First-principles data

Q: What does PET-OMat-S (machine-learned potential) give for a (110)-oriented surface of B2 CoFe (4.0-Å-thick slab)?
A: The surface energy γ is 2.3 J m⁻².